DFT results

| Formula | Symmetry | System | Method | Remark | Result |
|---|---|---|---|---|---|
| a free-standing (001) film of 6 cation layers cut from polar orthorhombic (Pca21) HfO2 | - | polar axis c, at +1.5% biaxial strain, with 1 × (OH⁻ added on the positive face and H⁺ added on the negative face) per 27 Å² cell | LDA on r²SCAN+rVV10 geometries | not checked against measurements; sensitive to the arrangement of H | electron potential energy in vacuum outside the positive polar surface minus that outside the negative one 0.31 eV |
| pristine molybdenum (110) substrate | - | surface Mo atom (bonded to 10 Mo, and to 2 C and W of the adsorbate; level with the adsorbate-free surface's top heavy atom) beside the adsorbed product of the step W(CO)5* → W(CO)4* + CO* (earlier: W(CO)6 dissociates at its bond to CO), coverage 0.89 per nm² | r²SCAN+rVV10 | the product may have lower forms | Mo-Mo bond length (min) 2.57 Å; largest bond length d(Mo–Mo) 3.27 Å; shortest Mo–C bond length to the adsorbate 2.14 Å; max. Mo-C bond length (substrate-adsorbate) 2.31 Å; Mo–W(ads) bond length 2.63 Å |
| GaAs | - | hydrogen–hydrogen complex (H_i–H_i), charge 0, Cs but nearly D2d symmetry, atom: the other of the defect's two H, with 1 H as neighbours | r2SCAN | - | ωE (stiffest axis, all other atoms clamped) 2950 cm⁻¹; Einstein wavenumber along the intermediate principal axis (all other atoms fixed) 632 cm⁻¹; Einstein-oscillator wavenumber ν̃_E for one atom vibrating along its axis of smallest force constant in an otherwise rigid lattice 377 cm⁻¹ |
| AlN | - | carbon–oxygen complex (CN–ON), charge 0, atom: Al with 1 C at 1.88 Å, 2 N at 1.88 Å and 1 O at 2.03 Å, 1.9 Å from the defect | r2SCAN | - | ground-state q_Bader(Al) 2.36 e; Al Bader charge variation ΔQ with respect to the perfect lattice -0.04 e |
| gaseous SiCl(NHMe)⁻ | - | doublet, anion of: chloro(methylamido)silicon | ωB97X-D3(BJ) | - | ZPE correction 1.493 eV; lowest normal-mode frequency (harmonic) 89 cm⁻¹; highest vibrational frequency in the harmonic approximation 3552 cm⁻¹ |
| InTaS2 | P6_3/mmc | r2SCAN structure | r²SCAN + Boltzmann transport with a constant relaxation time | this method missed its lab check on Hall coefficients for a constant mean free path; without dispersion, so weakly bound layers or chains may lie too far apart; so anisotropic that a polycrystal's value can lie far from the mean | initial slope dρ_H/dB of the ordinary Hall resistivity for B ∥ a at 295 K (negative if electron-like) 1.07 ×10⁻¹⁰ m³/C; low-field ordinary RH (295 K, H ∥ c) -2.08 ×10⁻¹⁰ m³/C; directional mean of the ordinary Hall coefficient for ωcτ ≪ 1 at 295 K (RH < 0 for electrons) 0.019 ×10⁻¹⁰ m³/C |
| the aqueous cleavage of the Si-H bond of SiH(SiH3)2-H (a cluster model of silicon) by HF2⁻ with NH4⁺ | - | 3 further explicit waters, etchant at 1 mol/L, its parts already together, associative path | ωB97M-V/C-PCM//B3LYP-D4 | this method missed its lab check; the change with temperature is unreliable | log10 of the Eyring rate constant per bond (s⁻¹) at 80 °C and 1 M preassociated etchant -1.7 |
| Ru(0001), with a quarter layer of O in hcp hollows (2×2) | - | F atom (bonded to B; one of 2 alike) of intact adsorbed BF3, coverage 0.99 per nm² | r²SCAN+rVV10 | - | length of the F–B bond 1.35 Å; perpendicular height above the outermost heavy atom of the adsorbate-free substrate 2.1 Å |
| gas-phase reaction Mo(acac)3 → Mo(CH3C(O)CHC(CH2)O)(acac)2 + H | - | acac: acetylacetonate | r²SCAN+rVV10//PBE0-D3(BJ) | not checked against measurements | molar reaction enthalpy at 298 K 327.6 kJ/mol |
| gas-phase reaction MoF5 + HI → MoF4I + HF | - | - | ωB97X-D3(BJ) | - | distance between the Mo and F atoms of the reacting bond in the first reactant 1.81 Å; Mayer bond order in reactant 1 of the Mo–F bond involved in the reaction 0.96; first reactant's Hirshfeld charge on molybdenum 1.08 e; reacting H-I bond distance in reactant 2 1.61 Å; H–I Mayer bond order in the second reactant (reacting bond) 0.99 |
| SiC | F-43m | interstitial Li atom at an intrinsic stacking fault (ISF) on (111), charge +1, relative to its lowest site in the bulk on the polar fault's lower-energy side | r²SCAN (VASP) | not checked against measurements; uncertain by about 0.01 eV from the potential step across the fault | site energy E_site for a position adjacent to 4 C and offset 13.5 Å from the middle of the fault toward the anion-polar face 0.245 eV; relative defect energy ΔE at a site with 4 silicon and 6 carbon neighbours, 13.5 Å from the fault mid-plane on the cation-face side 1.414 eV |
| YAu2 | I4/mmm | - | r2SCAN | not checked against measurements | PDOS_Y-s(EF)/ΣPDOS(EF) 9 %; Y p-orbital share of the PDOS at EF 4 %; Y d contribution to the projected density of states at the Fermi level 51 %; PDOS_Au-s(EF)/ΣPDOS(EF) 8 %; Au p-orbital share of the PDOS at EF 21 %; Au d contribution to the projected density of states at the Fermi level 7 % |
| zincblende SiGe | - | boron–vacancy complex (BSi–VSi), an ordered alloy, charge 0, spin 1/2, about Cs symmetry, nucleus: Ge with 3 Si at 2.41 to 2.46 Å, 3.7 Å from the atom with the most spin, mean of 2 alike | r²SCAN on HSE06 geometries | rough, as it's sensitive to the k-mesh; the isotropic part lacks core polarization | isotropic component of the germanium-73 hyperfine tensor -37.6 MHz; uniaxial part (A∥ − A_iso)/2 of the Ge-73 hyperfine tensor -2.86 MHz |
| hydroxylated α-quartz SiO2(0001) (9.7 geminal silanols/nm²) | - | ordered monolayer of the silanetriol C6H8O3Si (O-H* + R-Si(OH)3 → O-Si(OH)2R* + H2O, R = phenyl), 4.87 molecules per nm², 2 per cell | r²SCAN+rVV10 on rev-vdW-DF2 geometries | this kind of calculation missed its lab check; such changes were mostly too negative; the silanes aren't cross-linked; includes a rearrangement of the surface | work function shift ΔΦ on coating (vacuum-level step, excluding band bending) -1.86 eV |
| gas-phase reaction e + Li(O2CH) → Li⁺ + O2CH + 2e | - | - | B2GP-PLYP-D3(BJ)//ωB97X-D3(BJ) | not checked against measurements | thermochemical threshold at 0 K 10.89 eV |
| the gas-phase reaction YCl3(thf) → YCl3 + THF | - | thf: tetrahydrofuran | a collision-limit estimate on r²SCAN-D4//PBE0-D3(BJ) | not checked against measurements | upper-limit estimate of log10(k∞ / s⁻¹) at T = 200 °C 1.2; upper-limit estimate of log10(k∞ / s⁻¹) at T = 300 °C 4.1; upper-limit estimate of log10(k∞ / s⁻¹) at T = 400 °C 6.1 |